Task: estimate the r²SCAN result for rhombohedral LaMg₂Ag₂In₂ in R3̄m, rhombohedral.
Answer: volume-specific absorption cross-section σ_abs/V of a small sphere in H₂O (400–700 nm) 17 μm²/μm³ and volume-specific absorption cross-section σ_abs/V of a small sphere in H₂O (700–1350 nm) 7.9 μm²/μm³

Task: estimate the r²SCAN result for triclinic Na₂H₄Te₂O₇ in P1̄, triclinic.
Answer: Pugh ratio (K/G) 1.44, longitudinal sound velocity 3.47 km s⁻¹, transverse acoustic velocity 2.09 km s⁻¹, mean sound velocity vm 2.31 km s⁻¹, Debye characteristic temperature 292 K and glass limit of κ_lat 0.77 W m-1 K-1

Task: estimate the r²SCAN shifted to the HSE06 gap result for ScInS2 in R-3m.
Answer: long-wavelength limit of the optical refractive index n∞ 2.93, electronic dielectric constant 8.59, refractive index n (λ = 589 nm) 3.34, birefringence in the long-wavelength limit 0.147, birefringence (λ = 589 nm) 0.204 and direct optical absorption onset E_onset at 1 μm⁻¹ 2.36 eV

Q: What does r²SCAN give for TaNbW4 in P-3m1?
A: The enthalpy of formation is -0.1 eV atom⁻¹.

Q: What does HSE give for tetragonal AgBePO₄ in I4̄, tetragonal?
A: The calculated minimum direct energy gap is 5.12 eV and the calculated E_gap with SO coupling is 4.49 eV.

Task: estimate the r²SCAN result for Pd4PtCu5 in P4/mmm.
Answer: enthalpy of formation -0.1 eV atom⁻¹

Q: What does HSE give for orthorhombic C₄H₃BF₂LiNO₄ in Pnma, orthorhombic?
A: The calculated bandgap is 5.7 eV.

Q: What does r²SCAN give for tetragonal HfZr₂Pt₉ in P4/mmm, tetragonal?
A: The volume-specific absorption cross-section σ_abs/V of a small sphere in H₂O (400–700 nm) is 6.6 μm²/μm³ and the volume-specific absorption cross-section σ_abs/V of a small sphere in H₂O (700–1350 nm) is 1.3 μm²/μm³.

Q: What does r²SCAN+U shifted to the HSE06 gap give for triclinic CaLa₂CoO₆ in P1̄, triclinic?
A: The index of refraction at 589 nm for light polarized 33° from the c-axis is 2.32, the index of refraction at 589 nm for light polarized 58° from the c-axis is 2.38 and the principal refractive index at 589 nm (56° from a) is 2.39.

Q: What does r²SCAN give for hexagonal Sc₂MoB₆ in P6/mmm, hexagonal?
A: The bulk modulus K is 234 GPa.

Q: What does r²SCAN give for tetragonal Ca₂CuAg in P4/mmm, tetragonal?
A: The volume-specific absorption cross-section σ_abs/V of a small sphere in H₂O (400–700 nm) is 42 μm²/μm³ and the volume-specific absorption cross-section σ_abs/V of a small sphere in H₂O (700–1350 nm) is 8.2 μm²/μm³.

Task: estimate the r²SCAN result for tetragonal MgGaSn in I4mm, tetragonal.
Answer: g(EF) 0.41 per eV per atom